Li2BrCl (Imma), iodine incorporated on the bromine sublattice (site 1 of 2), 1 in every 8 substituted / RPBE / calculated largest energy gap near the Fermi level 4.964 eV / calculated occupied-unoccupied gap 4.964 eV
Bi2Sb2S3Te3, neutral vacant tellurium site (site 1 of 3) in a sheet, 20-atom supercell / optB88-vdW / calculated largest energy gap near the Fermi level 0.290 eV / calculated occupied-unoccupied gap 0.290 eV
SiGe (P3m1) / PBE / calculated largest energy gap near the Fermi level 0.245 eV / calculated occupied-unoccupied gap 0.245 eV; vs experiment: Si0.5Ge0.5 (alloy, amorphous): optical gap 1.45 eV (film, hydrogenated a-Si,Ge:H, about 50 at.% Ge, glow discharge, Tauc plot)
Be2Al3GaO8 (Pm), neutral O vacancy (site 5 of 8), 42-atom cell / HSE06 / calculated largest energy gap near the Fermi level 3.019 eV / calculated occupied-unoccupied gap 3.019 eV